r²SCAN run on tetragonal Zr2AuNiCu2In2 [#115] finished: electronic DOS in a window of about ±0.2 eV centered on the Fermi energy = 0.222 states/eV per atom
Stillinger-Weber (force field) run on Cd4HgS3Te2 [Cm] finished: bulk modulus = 52 GPa